RPBE//r²SCAN+rVV10 predicts that initially bare HfO₂(1̄11) (monoclinic phase), 6.9 O/nm² exchanged, 2 Cl in for every O out (lateral cell area of 1.31 nm²) (remark: a rebuilt layer, which a real surface needn't reach) has a change in vacuum level on surface modification, aligned to the potential in the slab interior of 2.04 eV. HSE06//r²SCAN+rVV10 predicts that initially bare Ge(100), with buckled dimers (p(2×2)), after adsorbing 1.6 HF per nm² (1.28 nm² cell) (remark: r2SCAN+rVV10 missed its lab check on level shifts) has a change in vacuum level on surface modification, aligned to the potential in the slab interior of 0.59 eV. r²SCAN+rVV10 gives a rearranged F-bearing amorphous SiO₂ surface in which 2.8 O atoms per nm² have each been replaced by 2 F (lateral cell area of 1.45 nm²) (remark: one patch of a glass that a learned potential made) a change in vacuum level on surface modification, aligned to the potential in the slab interior of 0.03 eV. rev-vdW-DF2//r²SCAN+rVV10 gives initially bare bixbyite In2O3(111), after adsorbing 10.1 HF per nm² (1.78 nm² cell) (remark: a rebuilt layer, which a real surface needn't reach) a change in vacuum level on surface modification, aligned to the potential in the slab interior of 0.48 eV. HSE06//r²SCAN+rVV10 gives a β-Si₃N₄(101̄0) slab, initially clean, following replacement of nitrogen by fluorine (2.3 N nm⁻², 3 F for each) (lateral cell area of 1.32 nm²) (remark: a rebuilt layer, which a real surface needn't reach) a change in vacuum level on surface modification, aligned to the potential in the slab interior of 0.95 eV. rev-vdW-DF2//r²SCAN+rVV10 predicts that Si(100)-(2×1):H (one H on each dimer atom) with 0.8 H per nm² replaced by F (lateral cell area of 1.18 nm²) (remark: r2SCAN+rVV10 missed its lab check on level shifts) has a change in vacuum level on surface modification, aligned to the potential in the slab interior of 0.19 eV. HSE06//r²SCAN+rVV10 gives initially clean anatase TiO₂(101) after adsorption of 7.8 HCl/nm² (lateral cell area of 1.16 nm²) a change in vacuum level on surface modification, aligned to the potential in the slab interior of 0.98 eV. rev-vdW-DF2//r²SCAN+rVV10 predicts that hydroxylated α-Al₂O₃(0001) with 15.3 bridging OH/nm², after adsorption of 1.5 HF/nm² (lateral cell area of 1.37 nm²) (remark: a rebuilt layer, which a real surface needn't reach) has a change in vacuum level on surface modification, aligned to the potential in the slab interior of 0.32 eV. RPBE//r²SCAN+rVV10 gives the initially bare bixbyite Y₂O₃(111) surface at an adsorbed HF coverage of 4.6 nm⁻² (lateral cell area of 1.94 nm²) (remark: a rebuilt layer, which a real surface needn't reach) a change in vacuum level on surface modification, aligned to the potential in the slab interior of -1.25 eV. rev-vdW-DF2//r²SCAN+rVV10 predicts that a rearranged form of bare β-Ga2O3(010), after adsorbing 14.6 H per nm² (1.37 nm² cell) (remark: a rebuilt layer, which a real surface needn't reach) has a change in vacuum level on surface modification, aligned to the potential in the slab interior of -1.90 eV. HSE06//r²SCAN+rVV10 gives originally bare AlN(101̄0) in which 3.2 N per nm² were replaced by 3 Br apiece (lateral cell area of 0.93 nm²) (remark: a rebuilt layer, which a real surface needn't reach) a change in vacuum level on surface modification, aligned to the potential in the slab interior of 1.22 eV. r²SCAN+rVV10 gives hydroxylated m-ZrO₂(1̄11) (4.5 bridging OH/nm²) after adsorption of 1.5 HCl/nm² (lateral cell area of 1.33 nm²) (remark: a rebuilt layer, which a real surface needn't reach) a change in vacuum level on surface modification, aligned to the potential in the slab interior of 0.48 eV. rev-vdW-DF2//r²SCAN+rVV10 predicts that initially bare wurtzite ZnO(10-10), after replacing 8.9 O per nm² by S (1.34 nm² cell) (remark: a rebuilt layer, which a real surface needn't reach) has a change in vacuum level on surface modification, aligned to the potential in the slab interior of 0.56 eV. RPBE//r²SCAN+rVV10 gives the fluorinated (111) surface of MgO bearing 13.1 bridging F per nm², following replacement of 1.1 O per nm² by 2 F apiece (lateral cell area of 0.92 nm²) (remark: a rebuilt layer, which a real surface needn't reach) a change in vacuum level on surface modification, aligned to the potential in the slab interior of 1.20 eV. RPBE//r²SCAN+rVV10 predicts that a MoS₂ monolayer with an H adatom density of 11.5 nm⁻² (lateral cell area of 1.40 nm²) (remark: a rebuilt layer, which a real surface needn't reach) has a change in vacuum level on surface modification, aligned to the potential in the slab interior of -0.38 eV.